| compound | space group | system | theory | remark | ionization energy [eV] |
|---|---|---|---|---|---|
| (001) TiGe2O6 surface | C2, #5 | 5.9 Å thick | PBE+U | - | 7.69 |
| YLuCl6 | - | S_Cl in a sheet, 1 out of 24 | RPBE | - | 7.16 |
| (11-20) ScZnAlO4 surface | R3m, #160 | 4.8 Å thick | DFT (PBEsol) | - | 5.78 |
| (11-20) Cs2O surface | R-3m, #166 | 6.4 Å thick | DFT (PBE) | - | 2.26 |
| Al3PSb2 | Imm2 | (100) surface, 4.2 Å film | LAK | - | 5.58 |
| GeSb2SeTe3 | R3m, #160 | atomically thin sheet, 1-layer | DFT (LDA) | doubtful | 4.93 |
| (10-10) SnC surface | P63mc, #186 | H-passivated thin film, t = 12.3 Å | DFT (r2SCAN) | - | 4.61 |
| HfS2 | - | neutral S vacancy in a sheet, 36-atom cell | hybrid DFT (HSE06) | doubtful: the step to a band edge, which was taken from another method's bands, may not hold here | 4.91 |